Calculated properties

Task: estimate the transition-state theory on PBEsol result for a lone Nb ad-atom on W(211) (remark: the same calculation in r2SCAN+rVV10 missed its lab check on barriers).
Answer: surface-diffusion hop rate per path, second-lowest-barrier direction, 25 °C 7.7e-40 s⁻¹, surface-diffusion hop rate per path, second-lowest-barrier direction, 100 °C 1.8e-29 s⁻¹, surface-diffusion hop rate per path, second-lowest-barrier direction, 250 °C 1.2e-17 s⁻¹ and surface-diffusion hop rate per path, second-lowest-barrier direction, 400 °C 4.5e-11 s⁻¹

Task: estimate the transition-state theory on PBEsol result for Ru₁ on bare anatase TiO2(101) (remark: the same calculation in r2SCAN+rVV10 missed its lab check on barriers; it lies within the top layers, so is no ordinary adatom; assumes that the spin changes freely along the path; the prefactor is assumed, and may be tenfold off).
Answer: surface-diffusion hop rate per path, second-lowest-barrier direction, 25 °C 1.2e-26 s⁻¹, surface-diffusion hop rate per path, second-lowest-barrier direction, 100 °C 9.2e-19 s⁻¹, surface-diffusion hop rate per path, second-lowest-barrier direction, 250 °C 9.5e-10 s⁻¹ and surface-diffusion hop rate per path, second-lowest-barrier direction, 400 °C 0.00010 s⁻¹